Computed values

## an O vacancy with added N near the interface of amorphous HfO2 on amorphous In2O3, 1.0 Å into the amorphous HfO2 from interface 1
HISS results
remark: one site in one model; a metastable level in HSE06; the same calculation in HSE06 missed its lab check
ε(+1/0) − E_VBM, a-In2O3: 2.10 eV
ε(0/-1) − E_VBM, a-In2O3: 2.08 eV